First-principles data

At the r²SCAN+rVV10 level, LiHSO4 (lithium hydrogen sulfate) in #14 shows a n(H 1s) per atom summed over filled states of 0.4, a mean energy of the filled hydrogen 1s states measured from the valence band edge of -8.09 eV, a n(S 3p) per atom summed over filled states of 1.3, a mean energy of the filled sulfur 3p states measured from the valence band edge of -6.02 eV, a n(O 2p) per atom summed over filled states of 4.9 and a mean energy of the filled oxygen 2p states measured from the valence band edge of -2.76 eV.

According to r²SCAN, AlCa5 in #65 has a n(Al 3p) per atom summed over filled states of 3.7 and an aluminum 3p band centre (filled states only, Fermi level at zero) of -1.05 eV.

According to r²SCAN+rVV10, C10H8N4O2 in #2 has a n(C 2p) per atom summed over filled states of 2.7, a mean energy of the filled carbon 2p states measured from the valence band edge of -5.17 eV, a n(H 1s) per atom summed over filled states of 0.7, a mean energy of the filled hydrogen 1s states measured from the valence band edge of -6.13 eV, a n(O 2p) per atom summed over filled states of 4.4 and a mean energy of the filled oxygen 2p states measured from the valence band edge of -3.34 eV.

According to r²SCAN+U, Mn2Na3SbO6 in #12 has a n(Mn 3d) per atom summed over filled states of 5.2, a mean energy of the filled manganese 3d states measured from the valence band edge of -2.47 eV, a n(Sb 5s) per atom summed over filled states of 0.7, a mean energy of the filled antimony 5s states measured from the valence band edge of -8.73 eV, a n(Sb 5p) per atom summed over filled states of 1.1 and a mean energy of the filled antimony 5p states measured from the valence band edge of -5.65 eV.

According to r²SCAN, V3LaO9 in #11 has a n(La 5d) per atom summed over filled states of 1.0, a mean energy of the filled lanthanum 5d states measured from the valence band edge of -2.82 eV, a n(La 4f) per atom summed over filled states of 0.2, a mean energy of the filled lanthanum 4f states measured from the valence band edge of -1.86 eV, a n(V 3d) per atom summed over filled states of 2.9 and a mean energy of the filled vanadium 3d states measured from the valence band edge of -3.14 eV.

At the r²SCAN+rVV10 level, YHCl2 in #194 shows a n(Y 4d) per atom summed over filled states of 1.8, a n(H 1s) per atom summed over filled states of 1.2, a mean energy of the filled hydrogen 1s states measured from the valence band edge of -1.89 eV, a n(Cl 3p) per atom summed over filled states of 5.4 and a mean energy of the filled chlorine 3p states measured from the valence band edge of -2.30 eV.

At the r²SCAN+rVV10 level, Tl2InPaS4 in P2/m shows a n(Tl 6s) per atom summed over filled states of 1.9, a mean energy of the filled thallium 6s states measured from the valence band edge of -5.40 eV, a n(Tl 6p) per atom summed over filled states of 0.9, a n(In 5s) per atom summed over filled states of 1.8, a mean energy of the filled indium 5s states measured from the valence band edge of -2.96 eV and a n(In 5p) per atom summed over filled states of 1.1.

According to r²SCAN, Y4AsPSe2 in #10 has a n(Y 4d) per atom summed over filled states of 2.0, a n(As 4s) per atom summed over filled states of 1.5, an arsenic 4s band centre (filled states only, Fermi level at zero) of -11.51 eV, a n(As 4p) per atom summed over filled states of 3.9, an arsenic 4p band centre (filled states only, Fermi level at zero) of -3.33 eV and a n(P 3p) per atom summed over filled states of 4.0.

At the r²SCAN level, KAuI4O12 in #1 shows a n(K 3p) per atom summed over filled states of 6.0, a mean energy of the filled potassium 3p states measured from the valence band edge of -10.49 eV, a n(Au 5d) per atom summed over filled states of 8.8, a mean energy of the filled gold 5d states measured from the valence band edge of -3.39 eV, a n(I 5p) per atom summed over filled states of 2.3 and a mean energy of the filled iodine 5p states measured from the valence band edge of -4.83 eV.

According to r²SCAN, YbRu3B2 in P6/mmm has a n(Yb 5d) per atom summed over filled states of 1.9, an ytterbium 5d band centre (filled states only, Fermi level at zero) of -2.76 eV, a n(Yb 4f) per atom summed over filled states of 13.5, an ytterbium 4f band centre (filled states only, Fermi level at zero) of -0.79 eV, a n(Ru 4d) per atom summed over filled states of 7.2 and a ruthenium 4d band centre (filled states only, Fermi level at zero) of -2.59 eV.

At the r²SCAN+rVV10 level, TcS2O8 in #15 shows a n(Tc 4d) per atom summed over filled states of 4.8, a mean energy of the filled technetium 4d states measured from the valence band edge of -2.99 eV, a n(S 3p) per atom summed over filled states of 1.3, a mean energy of the filled sulfur 3p states measured from the valence band edge of -6.90 eV, a n(O 2p) per atom summed over filled states of 4.8 and a mean energy of the filled oxygen 2p states measured from the valence band edge of -3.75 eV.

According to r²SCAN+rVV10, alpha-Hg3K2Ge2S8 has a n(K 3p) per atom summed over filled states of 6.0, a mean energy of the filled potassium 3p states measured from the valence band edge of -13.01 eV, a n(Hg 5d) per atom summed over filled states of 9.9, a mean energy of the filled mercury 5d states measured from the valence band edge of -6.61 eV, a n(Ge 4s) per atom summed over filled states of 1.2 and a mean energy of the filled germanium 4s states measured from the valence band edge of -10.36 eV.

According to r²SCAN+rVV10, BiYb2K2Sb in #99 has a n(K 3p) per atom summed over filled states of 6.0, a mean energy of the filled potassium 3p states measured from the valence band edge of -15.83 eV, a n(Yb 5d) per atom summed over filled states of 1.5, a n(Yb 4f) per atom summed over filled states of 13.9, a mean energy of the filled ytterbium 4f states measured from the valence band edge of -0.06 eV and a n(Bi 6s) per atom summed over filled states of 1.6.

At the r²SCAN level, Mg3Pd2Au3 in Pmmm shows a n(Pd 4d) per atom summed over filled states of 9.6, a palladium 4d band centre (filled states only, Fermi level at zero) of -3.01 eV, a n(Au 5d) per atom summed over filled states of 9.8 and a gold 5d band centre (filled states only, Fermi level at zero) of -4.98 eV.

At the r²SCAN+rVV10 level, La3SbAsN in #11 shows a n(N 2p) per atom summed over filled states of 3.8 and a mean energy of the filled nitrogen 2p states measured from the valence band edge of -2.11 eV.

At the r²SCAN level, LaIr2Ga5 in Immm shows a n(La 5d) per atom summed over filled states of 2.0, a lanthanum 5d band centre (filled states only, Fermi level at zero) of -2.61 eV, a n(La 4f) per atom summed over filled states of 0.2, a lanthanum 4f band centre (filled states only, Fermi level at zero) of -1.46 eV, a n(Ir 5d) per atom summed over filled states of 8.1 and an iridium 5d band centre (filled states only, Fermi level at zero) of -3.03 eV.

At the r²SCAN level, MnNbTa2 in #123 shows a n(Ta 5d) per atom summed over filled states of 4.0, a tantalum 5d band centre (filled states only, Fermi level at zero) of -2.24 eV, a n(Nb 4d) per atom summed over filled states of 4.3, a niobium 4d band centre (filled states only, Fermi level at zero) of -1.95 eV, a n(Mn 3d) per atom summed over filled states of 5.9 and a manganese 3d band centre (filled states only, Fermi level at zero) of -1.72 eV.

At the r²SCAN+rVV10 level, C2H5CuINS in #159 shows a n(N 2p) per atom summed over filled states of 3.9, a mean energy of the filled nitrogen 2p states measured from the valence band edge of -7.73 eV, a n(H 1s) per atom summed over filled states of 0.6, a mean energy of the filled hydrogen 1s states measured from the valence band edge of -7.21 eV, a n(Cu 3d) per atom summed over filled states of 9.8 and a mean energy of the filled copper 3d states measured from the valence band edge of -1.47 eV.

According to r²SCAN, NdTeF in #129 has a n(Nd 5d) per atom summed over filled states of 1.6, a mean energy of the filled neodymium 5d states measured from the valence band edge of -3.52 eV, a n(Te 5s) per atom summed over filled states of 1.7, a mean energy of the filled tellurium 5s states measured from the valence band edge of -10.54 eV, a n(Te 5p) per atom summed over filled states of 4.5 and a mean energy of the filled tellurium 5p states measured from the valence band edge of -2.07 eV.

At the r²SCAN+rVV10 level, C26H14F4I2N6 in #2 shows a n(I 5p) per atom summed over filled states of 4.8, a mean energy of the filled iodine 5p states measured from the valence band edge of -1.82 eV, a n(F 2p) per atom summed over filled states of 5.2 and a mean energy of the filled fluorine 2p states measured from the valence band edge of -6.50 eV.

According to r²SCAN, In3Pd3Mg2 in #193 has a n(Pd 4d) per atom summed over filled states of 9.5, a palladium 4d band centre (filled states only, Fermi level at zero) of -3.40 eV, a n(In 5s) per atom summed over filled states of 1.2, an indium 5s band centre (filled states only, Fermi level at zero) of -5.73 eV, a n(In 5p) per atom summed over filled states of 2.3 and an indium 5p band centre (filled states only, Fermi level at zero) of -3.18 eV.

According to r²SCAN+rVV10, C15H13N3O3 in #2 has a n(N 2p) per atom summed over filled states of 2.6 and a mean energy of the filled nitrogen 2p states measured from the valence band edge of -5.77 eV.

According to r²SCAN, Sc3Ni8Sn in R3m has a n(Sn 5p) per atom summed over filled states of 3.1 and a tin 5p band centre (filled states only, Fermi level at zero) of -4.17 eV.

According to r²SCAN, Hf3Sc5 in #25 has a n(Sc 3d) per atom summed over filled states of 1.8, a scandium 3d band centre (filled states only, Fermi level at zero) of -0.94 eV, a n(Hf 5d) per atom summed over filled states of 3.1 and a hafnium 5d band centre (filled states only, Fermi level at zero) of -1.34 eV.